1. hexagonal CaHf₃B₈ (calcium hafnium boride) (P6/mmm, no. 191): Ziman's formula (on r2SCAN's electron-phonon coupling, with PBEsol's spin-orbit correction) relative temperature coefficient of the electron-phonon resistivity, d(ln ρ)/dT, at 300 K 0.507 % per K
2. tetragonal Ca₂Pd₂Pt₂P₃ (calcium palladium platinum phosphide) (I4̄m2, no. 119): Ziman's formula (on r2SCAN's electron-phonon coupling, with PBEsol's spin-orbit correction) relative temperature coefficient of the electron-phonon resistivity, d(ln ρ)/dT, at 300 K 0.365 % per K
3. orthorhombic Sc₃HfN₄ (scandium hafnium nitride) (Cmmm, no. 65): Ziman's formula (on r2SCAN's electron-phonon coupling, with PBEsol's spin-orbit correction) relative temperature coefficient of the electron-phonon resistivity, d(ln ρ)/dT, at 300 K 0.525 % per K
4. rhombohedral Ti₃W₄C₇ (titanium tungsten carbide) (R3̄m, no. 166), spin-orbit: if heavy: Ziman's formula (on r2SCAN's electron-phonon coupling, with PBEsol's spin-orbit correction) relative temperature coefficient of the electron-phonon resistivity, d(ln ρ)/dT, at 300 K 0.498 % per K
5. ScHf2ZrC4 (R-3m), spin-orbit: if heavy: Ziman's formula (on r2SCAN's electron-phonon coupling, with PBEsol's spin-orbit correction) relative temperature coefficient of the electron-phonon resistivity, d(ln ρ)/dT, at 300 K 0.503 % per K
6. ZrTa2C2 (Immm): Ziman's formula (on r2SCAN's electron-phonon coupling, with PBEsol's spin-orbit correction) relative temperature coefficient of the electron-phonon resistivity, d(ln ρ)/dT, at 300 K 0.423 % per K